r²SCAN+rVV10 predicts that perovskite-type LaLuO₃ (P-1 phase, (110) film, biaxial strain of 0%) (remark: not checked against measurements) has a strain energy referenced to the fully relaxed, stress-free cell of 7.7 meV per formula unit and a ⟨σ_∥⟩ (tension positive) of -0.1 GPa.

LDA gives perovskite-type NaTaO₃ (P-1 phase, (110) film, biaxial strain of 0%) (remark: not checked against measurements) a strain energy referenced to the fully relaxed, stress-free cell of 1.5 meV per formula unit and a ⟨σ_∥⟩ (tension positive) of 0.0 GPa.